| Crystal | Symmetry | System | Method | Remark | Result |
|---|---|---|---|---|---|
| orthorhombic MgO2Zn | No. 26 | Br-on-O substitution (Br_O), ordered alloy, 2a site coordinated by 2 Mg and 2 Zn at an average distance of 1.98 Å | HSE06 | a further charge may be stable; this method missed its lab check | highest stable charge q 1 e; lowest value of q among the stable charge states 0.00 e |
| rhombohedral BaTiO3 | R3m | Ir on Ti's site | HSE06 | a charge may not be stable | highest stable charge q 4 e |
| cubic MgSe4Zn3 | No. 215 | Re-on-Zn substitution (Re_Zn), alloy with ordered site occupancies | r2SCAN with HSE06 band edges | a further charge may be stable; a charge may not be stable | highest stable charge q 3 e |
| YAG (yttrium aluminium garnet) | - | Sr-on-Al substitution (Sr_Al), 16a site, CN = 6 (O), d_avg = 1.92 Å | HSE06 | not checked against measurements | highest stable charge q 1 e; lowest value of q among the stable charge states -1 e |
| tetragonal magnesium difluoride | - | Ru interstitial defect (Ru_i) | r2SCAN with HSE06 band edges | a lower state may be missing; a further charge may be stable; the carriers may be the host's own; a charge may not be stable | highest stable charge q 4 e |
| BiSbTe3 | P2/m | Cd on Bi's site, an ordered alloy | DD-RSH-CAM | this method missed its lab check | highest stable charge q 0.00 e; lowest value of q among the stable charge states -1 e |
| cubic Al4AsSb3 | No. 215 | K-on-Al substitution (K_Al), alloy with ordered site occupancies | r2SCAN+rVV10 with HSE06 band edges | a further charge may be stable | highest stable charge q 1 e; lowest value of q among the stable charge states -2 e |
| Ta3N5 | Cmcm | K on Ta's site, on the 8f site with 6 N neighbours at a mean 2.09 Å | HSE06 | a further charge may be stable | highest stable charge q 4 e |
| zinc-blende cadmium monosulfide | No. 216 | Li interstitial defect (Li_i) | DD-RSH-CAM | a lower state may be missing; this method missed its lab check | highest stable charge q 1 e; lowest value of q among the stable charge states 0.00 e |
| Aurivillius-phase SrBi2Ta2O9 | Cmc21 | Er on Ta's site | HSE06 | a further charge may be stable | highest stable charge q 0.00 e; lowest value of q among the stable charge states -2 e |
| monoclinic Al7N8Sc | No. 8 | Pd interstitial defect (Pd_i), alloy with ordered site occupancies | HSE06 | a lower state may be missing; the carriers may be the host's own; a charge may not be stable; a further charge may be stable; this method missed its lab check | highest stable charge q 4 e |
| cubic Al3InP4 | No. 215 | Cr-on-Al substitution (Cr_Al), alloy with ordered site occupancies | HSE06 | this method missed its lab check | highest stable charge q 1 e |
| rhombohedral perovskite lanthanum aluminium oxide | - | Ag-on-Al substitution (Ag_Al) | HSE06 | - | highest stable charge q 2 e; lowest value of q among the stable charge states -2 e |
| zinc-blende boron monoarsenide | - | Mn-on-B substitution (Mn_B) | DD-RSH-CAM | this method missed its lab check | highest stable charge q 1 e; lowest value of q among the stable charge states -1 e |
| single OH-for-Te substitution in freestanding 1L GaTe | - | - | dielectric-dependent range-separated hybrid r2SCAN | - | highest accessible stable charge state q 1 e; smallest stable q (signed) -1 e |
| diamond-cubic Ge | Fd-3m | Ti on Ge's site | r2SCAN with HSE06 band edges | a further charge may be stable; this method missed its lab check | highest stable charge q 0.00 e; lowest value of q among the stable charge states -1 e |
| cubic MgSe8Zn7 | No. 216 | I-on-Se substitution (I_Se), site 16e of an ordered alloy, 4 Zn neighbours, ⟨d⟩ = 2.47 Å | HSE06 | a further charge may be stable; this method missed its lab check | highest stable charge q 1 e; lowest value of q among the stable charge states 0.00 e |
| zinc-blende ZnS | F-43m | P on S's site | HSE06 | not checked against measurements | highest stable charge q 1 e; lowest value of q among the stable charge states -1 e |
| orthorhombic diantimony triselenide | No. 62 | Sr-on-Sb substitution (Sr_Sb), Wyckoff 4c, CN = 6 (Se), d_avg = 2.95 Å | DD-RSH-CAM | this method missed its lab check | highest stable charge q 1 e; lowest value of q among the stable charge states -1 e |
| orthorhombic YF3 | Pnma | interstitial P | HSE06 | a lower state may be missing; a further charge may be stable; this method missed its lab check | highest stable charge q 5 e |
| CdTe (cadmium(II) telluride) | - | Sb-on-Cd substitution (Sb_Cd) | HSE06 | a charge may not be stable; a further charge may be stable | highest stable charge q 2 e |
| rock-salt lead monoselenide | - | Ag interstitial defect (Ag_i) | r2SCAN+rVV10 with HSE06 band edges | a lower state may be missing; this method missed its lab check | highest stable charge q 1 e; lowest value of q among the stable charge states 0.00 e |
| α-dibismuth tritelluride | - | N-on-Te substitution (N_Te), Wyckoff position 6c, coordinated by 3 Bi and 2 Te at 3.36 Å on average | r2SCAN+rVV10 with HSE06 band edges | this method missed its lab check | highest stable charge q 0.00 e; lowest value of q among the stable charge states -1 e |
| cubic Cu2O (red copper oxide) | No. 224 | Ir-on-Cu substitution (Ir_Cu) | HSE06 | a further charge may be stable | highest stable charge q 1 e; lowest value of q among the stable charge states -1 e |